Within PBEsol, the band of the antisymmetric C-H stretch of CH3 bonded to Si (6 modes per cell) at the reacting site before the step O-SiMe3* + InMe3 → O-InMe2* + SiMe4 (earlier: SiMe3(NMe2) binds at O-H and loses NMe2 as HNMe2) on hydroxylated α-cristobalite SiO2(101) (single silanols, 4.9 OH/nm²) (1.6 nm² cell) (remark: not checked against measurements) is found to have an infrared intensity I_⊥ (per cell, field perpendicular to the surface plane) of 7.7 km/mol.